Calculations on tetragonal In2SSe2 in I41md, #109 with N12 yield a hole conductivity effective mass (directional harmonic mean) of 0.519 m0.

Calculations on Cu2TiS3 in C2/m with DFT (r2SCAN) (remark: doubtful) yield a hole conductivity effective mass (directional harmonic mean) of 0.645 m0.